First-principles data

Task: estimate the rev-vdW-DF2 result for solid Ti(C9H27Si4)(NMe2)3 (C9H27Si4 has SMILES C[Si](C)(C)[Si-]([Si](C)(C)C)[Si](C)(C)C) (molecular solid, space group: R3c, formula units per primitive cell: 2, packing: hypothetical, from the Hf analog) (remark: this method missed its lab check on differences between like compounds; melting and decomposition are ignored; this method overstates metal-organics' vapor pressures, on average over tenfold; this functional's sublimation energies depend on the pseudopotentials).
Answer: log10 VP (Pa, 25 °C) -6.1, log10 VP (Pa, 150 °C) 0.8, log10 VP (Pa, 200 °C) 2.5, log10 VP (Pa, 250 °C) 3.9 and T_sub at a vapor pressure of 1 Torr 461 K

Q: What does rev-vdW-DF2 give for solid V(NMe2)4 (P-1 phase, molecular solid, 4 formula units in each primitive cell) (remark: this method missed its lab check on differences between like compounds; melting and decomposition are ignored; this method overstates metal-organics' vapor pressures, on average over tenfold; this functional's sublimation energies depend on the pseudopotentials)?
A: The log10 VP (Pa, -25 °C) is -1.2, the log10 VP (Pa, 25 °C) is 1.7 and the log10 VP (Pa, 75 °C) is 3.8.

Task: estimate the r²SCAN+rVV10//rev-vdW-DF2 result for solid Tl(diglyme)(hfac) (molecular crystal, space group Pnma, 4 formula units per primitive cell) (remark: the same calculation in rev-vdW-DF2 missed its lab check on differences between like compounds; melting and decomposition are ignored; a very soft mode may overstate the entropy and pressure).
Answer: log10 VP (Pa, 25 °C) -6.2, log10 VP (Pa, 75 °C) -2.8, log10 VP (Pa, 125 °C) -0.3, log10 VP (Pa, 175 °C) 1.6 and T_sub at a vapor pressure of 1 Torr 462 K